First-principles data

| crystal | system | functional | remark | result |
|---|---|---|---|---|
| free-standing (101) slab of polar orthorhombic (Pca21) Hf₀.₅Zr₀.₅O₂ with 8 cation layers | polar axis along c, alternating Hf and Zr planes, 5 H₂O adsorbed per 37 Å² surface cell on each side | PBEsol on r²SCAN+rVV10 geometries | not checked against measurements; includes the effect of the field from its faces' net charge | slab energy in excess of the bulk crystal and free H₂O at 0 K, divided by the total area of both surfaces -0.760 J/m2; total energy referenced to the bulk monoclinic (P21/c) crystal and isolated H₂O molecules at T = 0 K -163.0 meV per cation |
| unsupported (001) nanosheet comprising 2 cationic layers of m-HfO₂ (P21/c) | relaxed in-plane lattice parameters, as-cut surface areas, clean surfaces | LDA on r²SCAN+rVV10 geometries | not checked against measurements; the film left that phase as it relaxed, and what it became depends on the search | slab energy in excess of the bulk crystal divided by the total area of both surfaces 1.076 J/m2; ΔE vs. bulk monoclinic (P21/c) 885.1 meV per cation; magnitude of the vacuum-level step across the film 0.00 eV |
| free-standing (010) slab of nonpolar orthorhombic (Pbcn) ZrO₂ with 2 cation layers | 5.0 x 5.6 x 5.2 Å reference cell for hkl, uncovered surfaces | r²SCAN on r²SCAN+rVV10 geometries | not checked against measurements; the Pbcn crystal isn't quite a minimum; the film left that phase as it relaxed, and what it became depends on the search | slab energy in excess of the bulk crystal divided by the total area of both surfaces 1.234 J/m2; ΔE vs. bulk monoclinic (P21/c) 1129.6 meV per cation; magnitude of the vacuum-level step across the film 0.00 eV |